HSE12s gives a neutral Fe-on-Al antisite (site 3 of 3) in FeIr4Al3 [P4/mmm] (32-atom cell) a density of states within about 0.4 eV of the Fermi level of 0.200 states/eV per atom, a spin polarisation near the Fermi level of 41.95 %, a net spin moment of the cell of 25 μB and a largest spin moment on one atom of 3.883 μB.
PET-OMat-S (machine-learned potential) gives iridium substituting for rhodium (Ir(Rh)) in CrRh2Se4 [P-1, No. 2] (1 out of 8) a substitution energy of 0.56 eV.
WC predicts that tantalum substituting for titanium (Ta(Ti)) in layered perovskite distrontium titanate (1 out of 9) (remark: doubtful) has a net spin moment of the cell of 0.103 μB and a largest spin moment on one atom of 0.011 μB.
DFT (PBEsol) predicts that YTlSSe [P63mc] has a calculated widest gap near the Fermi level of 1.194 eV and a calculated gap between filled and empty levels of 1.194 eV.
PET-OMAD-S (machine-learned potential) gives Te substituting for As in AlB3P3As [Pm] (1 in 8) a substitution energy of 1.32 eV.
DFT (r2SCAN) predicts that Pd2AuSn4 [C2/m] has a lattice constant a of 13.11 Å, a lattice constant b of 4.020 Å, a lattice constant c of 6.704 Å, a density of 9.460 g/cm³, a mean distance to the nearest neighbour of 2.710 Å and a β of the conventional cell of 118.5 °.
optB88-vdW predicts that a neutral vacant strontium site (Va(Sr)) in Sr2Zr2Sb2OF2 [I4/mmm, No. 139] (36-atom supercell, referenced to the pure elements) (remark: doubtful: it includes the strain energy of another functional's geometry) has a formation energy of 4.33 eV.
SevenNet-l3i5 (machine-learned potential) gives La3Ag2Al4 [C2/m] a bulk modulus of 52 GPa.
DFT (r2SCAN) gives a neutral vacant copper site (Va(Cu)) in MgPd9Cu2 [P4/mmm, No. 123] (48-atom simulation cell) a mean outward shift of the defect site's first shell of neighbours of -0.017 Å and a largest shift of a host atom of 0.023 Å.
SG4 gives Cd3La4Ge [P4/mmm, No. 123] a volume of 27.9 Å³ per atom.
DFT (r2SCAN) predicts that a neutral Ge interstitial in CaMgGe [P4/nmm] (48-atom cell) (remark: doubtful: the result may have an error that comes from the set-up or the analysis) has a largest shift of a host atom of 2.327 Å.
DFT (r2SCAN) gives ScAlTaNbO8 [Cm] an energy of mixing from Al2TaNbO8 and Sc2TaNbO8 in the Cm structure of 33.88 meV/atom.
hybrid DFT (HSE06) gives Bi substituting for Se in Y2CdSe4 [I41/amd] (1 in 16) (remark: doubtful) a net spin moment of the cell of 1 μB and a largest spin moment on one atom of 0.366 μB.
TM gives the (010) surface of BaZnIn [C2/m] (10.0 Å film) (remark: doubtful: it includes the strain energy of another functional's geometry) a surface energy of 0.75 J/m².
r2SCAN+D4 predicts that Sr2Ca(110) [I4/mmm, No. 139] (film thickness 8.7 Å) has a surface energy of 0.41 J/m².
PET-OMat-S (machine-learned potential) gives MnCoFe6Ni16 [Cmmm, No. 65] a shear modulus (Hill average) of 88.64 GPa, a Young's modulus (Hill average) of 226.9 GPa, a highest zone-centre vibration of the computed cell of 313.2 cm⁻¹, an energy of mixing from MnFe3Ni8 and CoFe3Ni8 in the Fmmm structure of -0.017 meV/atom, a Poisson's ratio (Hill average) of 0.280 and a longitudinal speed of sound in a polycrystal of 5.789 km/s.
PET-MAD-S 1.6 (machine-learned potential) gives a neutral interstitial fluorine atom (F(i)) in Ge7S2Se3Te2 [Cm, No. 8] (42-atom supercell, referenced to the pure elements) (remark: doubtful: the cells may differ in a second way, such as a distortion that only some of them made, so their differences needn't come from the stated change) a formation energy of -2.45 eV.
DFT-LDA gives YRu6P4 [P-6m2] a density of states within about 0.4 eV of the Fermi level of 0.490 states/eV per atom.
BLYP predicts that antimony substituting for silicon (Sb(Si)) in barium orthothiosilicate [Ama2, No. 40] (1 out of 4) (remark: doubtful: it includes the strain energy of another functional's geometry) has a substitution energy of 2.46 eV.
r2SCAN+D3(BJ)-ATM gives K2VBr6(001) [C2/m, No. 12] (film thickness 5.9 Å) a net magnetic moment of 0.11 μB per atom.
rMS-RPBEl predicts that Pb4ZnCdSn2Te8 [I4/mmm, No. 139] (remark: doubtful: it includes the strain energy of another functional's geometry) has a formation energy of -0.26 eV per atom.
PBEsol+D3(BJ) predicts that indium monoarsenide(001) [P42/mnm, No. 136] (film thickness 6.5 Å) (remark: doubtful: it includes the strain energy of another functional's geometry) has a surface energy of 0.78 J/m². Experimentally, InAs (F-43m) has a surface energy of 0.43 J/m² (single crystal, (110) face, indentation).
HISS predicts that a free-standing 2D crystal of Sb2STe2 [R-3m, No. 166] (2 monolayers) has a calculated smallest direct gap of 1.036 eV and a hole mass (harmonic mean over directions) of 0.826 m_e.
HISS gives CaLa3Fe4O12 [Pm, No. 6] a largest spin moment on one atom of 4.131 μB.
hybrid DFT (HSE06) gives neutral copper on the aluminum site (Cu(Al)) (next to 10 Al, 1 Cu and 1 Mo) in MoCuAl10 [P-1, No. 2] (36-atom supercell, referenced to the pure elements) (remark: doubtful: it includes the strain energy of another functional's geometry) a formation energy of -0.54 eV.
SCAN+rVV10 gives tantalum substituting for scandium (Ta(Sc)) in ScPt2Ag [I4/mmm, No. 139] (1 out of 8) a density of states within about 0.4 eV of the Fermi level of 0.337 states/eV per atom.
v2-sregTM gives a (001) film of Ir2Rh (about 11 Å thick, with Au for the outermost Rh) a calculated band gap of 0.00 eV.
DFT (PBEsol) gives Mg6SiCTe2 [Fm-3m, No. 225] a transverse speed of sound in a polycrystal of 3.121 km/s and an elastic Debye temperature of 374.1 K.
r2SCAN+rVV10 predicts that a neutral O interstitial in FeIrGa [P-62m] (27-atom cell, from the pure elements) (remark: doubtful: it includes the strain energy of another functional's geometry) has a formation energy of -0.41 eV.
LAK gives a neutral Li vacancy (next to 4 Li and 4 Mg) in Li2MgSi [F-43m] (64-atom cell) (remark: doubtful) a net spin moment of the cell of 1 μB.
DFT (r2SCAN) gives ScVO3(11-20) [R-3, No. 148] (film thickness 7.7 Å) a surface energy of 1.51 J/m².
DFT (r2SCAN) gives the (10-10) surface of YPt2Ga [P63/mmc] (11.3 Å film) a work function of 3.67 eV.